crystal  symmetry  case  theory  remark  result
H(ads) on the Rh (111) facet  -  H adlayer at 10.6 at./nm² (6 at./cell), energetically preferred site of the most weakly held atom, rest of the layer still on the surface  rev-vdW-DF2  -  vibrational frequency of H in the fixed host (lowest of three modes) 776 cm⁻¹; vibrational frequency of H in the fixed host (middle of three modes) 787 cm⁻¹; vibrational frequency of H in the fixed host (highest of three modes) 1126 cm⁻¹
the gas-phase dissociative electron attachment e⁻ + NH3 → NH2 + H⁻  -  -  B2GP-PLYP-D3(BJ)//ωB97X-D3(BJ)  not checked against measurements  thermochemical threshold energy at 0 K 3.94 eV
carbon at the Σ9 (114)[1-10] symmetric tilt grain boundary in bcc molybdenum  -  one impurity atom per 0.84 nm²  r2SCAN  only its sign was checked against measurements  Rice-Wang change in the work of separation per solute atom (negative if embrittling) (solute left where the cleavage finds it) 0.49 eV; change in the work of separation per area (solute left where the cleavage finds it) 0.09 J/m²
alpha-quartz SiO2  P3221  substitutional Mg impurity at the Si site next to K at an interstitial site, in the q = -1 charge state  r2SCAN  -  Bader charge of Si (one atom 3.9 Å from the defect's centre) 3.22 e; Bader charge of O (one atom 3.9 Å from the defect's centre) -1.62 e; Bader charge of Si (one atom 4.0 Å from the defect's centre) 3.20 e; Bader charge of Si (one atom 4.4 Å from the defect's centre) 3.23 e
NH2/NH-terminated amorphous Si3N4 (4.3 NH2/nm², 4.3 NH/nm²)  -  reaction N-H* + PH3 → N-PH2* + H2, supercell area of 1.16 nm²  optB88-vdW//r2SCAN+rVV10  r2SCAN+rVV10 missed its lab check on barriers; its edge-sharing tetrahedra may be unusually reactive; one patch of a glass that a learned potential made; the slab has a lower form  activation barrier (from the adsorbed state) 2.33 eV; transition-state energy (relative to the separated reactants) 1.93 eV
SiH2(NMe2)2 adsorbed on Si(100)-(2×1), with one OH and one H on each dimer, and every OH on the same side of the row  -  adsorbed without dissociation, 0.85/nm²  HSE06-D3//r2SCAN+rVV10  not checked against measurements  adsorption energy (negative if bound) -0.88 eV
free-standing SnO2(001) thin film (rutile, P42/mnm, 10 cation layers)  -  clean surface  LDA on r2SCAN+rVV10 geometries  not checked against measurements  surface energy (mean of both faces) 2.2 J/m²; energy relative to the bulk rutile (P42/mnm) phase 628.9 meV per cation; magnitude of the difference between its faces' vacuum levels 0.00 eV
gas-phase reaction ZrMe4 + NH3 → ZrMe3(NH2) + CH4  -  -  ωB97M(2)//PBE0-D3(BJ)  not checked against measurements  reaction enthalpy at 298 K -118.1 kJ/mol
gaseous Al(N(CH3)2)I2  -  10 Pa in 100 Pa of N2  unimolecular rate theory on r2SCAN-D4//PBE0-D3(BJ)  the same calculation in ωB97M-V missed its lab check on main-group rates  log10 of the total one-step unimolecular decomposition rate in s⁻¹ (100 °C) -7.9; log10 of the total one-step unimolecular decomposition rate in s⁻¹ (200 °C) -3.3; log10 of the total one-step unimolecular decomposition rate in s⁻¹ (300 °C) -0.4; log10 of the total one-step unimolecular decomposition rate in s⁻¹ (400 °C) 1.7; temperature at which the total one-step unimolecular decomposition rate reaches 0.01 s⁻¹ 240 °C
hydrogen interstitial close to the amorphous Hf0.5Zr0.5O2/amorphous SiO2 interface  -  4.5 Å inside a-Hf0.5Zr0.5O2 from interface 1, coordinated by 1 O (q = +2) or by 1 Hf and 1 Zr (q = -2)  HSE06  one site in one model; the glass itself may hold the carrier; this method missed its lab check; includes rebonding  vertical level above valence band of amorphous Hf0.5Zr0.5O2 (charge +2 to +1) 1.83 eV; relaxation energy after the vertical transition (charge +2 to +1) 1.58 eV; mass-weighted displacement ΔQ between the charge states (+2/+1) 6.3 amu^½ Å
hydrogenated amorphous SiCN with 39 atomic percent hydrogen (simulated as Si36N22C28H54)  -  reaction Si-CH3 + HCl → Si-Cl + CH4 of one molecule with one Si-CH3 bond, for a single Si–C bond of 1.87 Å chosen as representative, the attacked Si having 1 H and 3 C nearest neighbours and the leaving C having 3 H and 1 Si, at 105°, 113° and 114° to the bond  rev-vdW-DF2 on r2SCAN+rVV10 geometries  not checked against measurements; the glass is a bond-switching model  energy of the molecule beside the bond before it reacts (relative to the free gas and the empty glass) -0.60 eV
pristine TiN(100)  -  reaction Mo(NtBu)2(NMe2)2 → Mo(NtBu)2(NMe2)* + NMe2* (Mo(NtBu)2(NMe2)2 = bis(tert-butylimido)bis(dimethylamido)molybdenum) at a full inhibitor layer of 3-hexyne (bound by hexyne → C6H9* + ½ H2; 2.8 per nm²), less one molecule per cell,, surface cell area 1.78 nm², p = 10 Pa  transition-state theory on optB88-vdW//r2SCAN+rVV10  not checked against measurements; from a constrained structure, not a true saddle; with estimated vibrations  Arrhenius activation energy of the reaction from the adsorbed state (250 °C) 1.50 eV; log10 of the rate constant of the reaction from the adsorbed state in s⁻¹ (250 °C) -5.9; log10 of the forward rate per site in s⁻¹, ignoring the reverse reaction (250 °C) -9.9
bare w-ZnO(10-10)  -  Cl atom (in Cl2Hf; bonded to Hf, and to Zn of the surface; one of 2 alike) of the adsorbed product of the step HfCl3* → HfCl2* + Cl* (earlier: HfCl4 dissociates at its bond to Cl), θ = 0.75 nm⁻²  r2SCAN ΔSCF on r2SCAN+rVV10 geometries  its lab check passed, but had no case like this; the product may have lower forms  core-level Cl 2p3/2 binding energy (from the vacuum level of the adsorbate-free surface, calibrated to one measured line) 204.09 eV
bixbyite In2O3  Ia-3  substitutional Sc impurity at the In site, charge +1, spin 1/2, on the In site with 6 O at a mean 2.19 Å, about C1 symmetry, nucleus: In with 5 O at 2.08 to 2.19 Å, 2.52 Å from the atom with the most spin  HSE06  the isotropic part lacks core polarization  principal ¹¹⁵In hyperfine value (smallest in size) -244 MHz; principal ¹¹⁵In hyperfine value (middle in size) -250 MHz; principal ¹¹⁵In hyperfine value (largest in size) -258 MHz
MgO  -  substitutional Sb impurity at the Mg site, defects of charge +1 at 1 × 10²⁰ cm⁻³, no scattering by free electrons or holes  r2SCAN + T-matrix and Boltzmann transport  this method missed its lab check on dopants that give free carriers; the defect's scattering is probably a little low  reduction of the lattice thermal conductivity at 300 K 33 %; added thermal resistivity at 300 K 9.1 m K/kW
gaseous pyridazine⁺  -  doublet, cation of: pyridazine  ωB97X-D3(BJ)  -  least positive Hirshfeld charge on one CH group 0.16 e; most positive Hirshfeld charge on one CH group 0.25 e; Hirshfeld charge on each N atom 0.09 e; lowest Hirshfeld spin population on one CH group 0.02; highest Hirshfeld spin population on one CH group 0.06; Hirshfeld spin population on each N atom 0.42
N_O defect in a-In-Ga-Zn-O with a cation ratio of In:Ga:Zn = 1:2:1  -  site: O, original neighbors: Ga 1.84 Å, Ga 1.93 Å, In 2.10 Å, Zn 2.30 Å, Fermi level: CBM, reference states: ½N2 and ½O2  HSE06 (relaxed in HSE06)  a learned potential made the glass; not checked against measurements, and a related check on crystals missed; one site in one model  formation energy (charge +1) 5.18 eV; formation energy (charge 0) 4.67 eV; formation energy (charge -1) 3.00 eV
TiSi2  Fddd  randomly distributed substitutional P on Si sites, c = 2.9/100 per lattice site, or 4% relative to Si sites only  r2SCAN on PBEsol geometries  -  density of states at the Fermi level 0.33 states/(eV atom)
reaction MoO2Br2(g) + 5 SiH3N(CH3)2(g) → MoSi2(s) + 5 CH3NCH2(g) + SiBr2(g) + 2 SiO(g) + 10 H2(g)  -  -  RPBE//rev-vdW-DF2  this method missed its lab check, putting depositions too far uphill  electronic reaction energy 8.00 eV; reaction free energy with each gas at 1 bar (200 °C) -0.50 eV; reaction free energy with each gas at 1 bar (300 °C) -2.00 eV; reaction free energy with each gas at 1 bar (400 °C) -3.52 eV
pristine AlN(10-10)  -  surface Al atom (bonded to 3 N, and to Cl of the adsorbate; level with the adsorbate-free surface's top heavy atom) beside reacted MoO2Cl2 (split into ClMoO2 (on Al and N) and Cl (on Al)), θ = 1.08 nm⁻²  r2SCAN ΔSCF on r2SCAN+rVV10 geometries  its lab check passed, but had no case like this; its calibration, in a metal, may not carry over; other products may be lower  core-level Al 2p3/2 binding energy (from the vacuum level of the adsorbate-free surface, calibrated to one measured line) 78.27 eV
Si dangling bond back-bonded to two N and one O near the Si2N2O/Si(001) interface  -  z = 3.5 Å into amorphous Si2N2O, with z = 0 at interface 1  HSE06  one site in one model; one charge is only metastable; this method missed its lab check  transition level above valence band of Si (+1/0) -0.45 eV; transition level above valence band of Si (0/-1) 1.35 eV
gaseous Co(dmamp)3  -  dmamp: 1-dimethylamino-2-methyl-2-propoxo  PBE0-D3(BJ)  a ground state's spin is unsure  shortest Co-O distance (centre to ligand) 1.785 Å; longest Co-O distance (centre to ligand) 1.865 Å; shortest Co-N distance (centre to ligand) 2.214 Å; longest Co-N distance (centre to ligand) 4.705 Å; intrinsic atomic orbital charge on the central Co 1.57 e; Bader charge on the central Co 1.63 e
P63mc 4H-SiC with 2.78% In occupancy of the C sublattice (1.3×10²¹ cm⁻³)  -  ordered neutral h-site dopants, 4 Si neighbors, undoped-host lattice (r2SCAN), site sym. 3m, w/o SOC  TASK on r2SCAN geometries  not checked against measurements; another form is close in energy, and other methods may prefer it  theoretical mean energy of the second-lowest minority-spin impurity band in the gap (above the valence band edge) 1.73 eV; theoretical bottom of the second-lowest minority-spin impurity band in the gap (above the valence band edge) 1.40 eV; theoretical top of the second-lowest minority-spin impurity band in the gap (above the valence band edge) 2.51 eV; filling of the second-lowest minority-spin impurity band in the gap 81 %; share on In of the second-lowest minority-spin impurity band in the gap 33 %; share on In's neighbors of the second-lowest minority-spin impurity band in the gap 27 %
interstitial O in amorphous InGaZnO4 of low density (5.53 g/cm³)  -  at a site where it rests at charge 0 as a peroxide ion, with O bonded to In at 2.29 Å, In at 2.29 Å, and O bonded to In at 2.12 Å, In at 2.22 Å, In at 2.31 Å  r2SCAN  a learned potential made the glass; not checked against measurements, and a related check on crystals missed; a single hole may be bound too weakly; one site in one model  effective correlation energy U -0.12 eV